Simulation summary

| formula | case | theory | residual misplaced atom count (interstitial, shifted or anti-site) | number of replacement atoms (excluding antisites) | final displacement of the primary knock-on atom [angstrom] |
|---|---|---|---|---|---|
| MoS2 | recoiling Mo atom, 2H polytype, bonded to 6 S, 150-atom cell at 0 K, at r2SCAN+rVV10's lattice, kicked about 3° off [-1010], 38° from pointing at a bonded neighbour, on a line that passes 1.5 Å from the S atom 1.9 Å ahead, one trajectory after a recoil of 42.8 eV | r²SCAN molecular dynamics | 2 | 0.00 | 3.2 |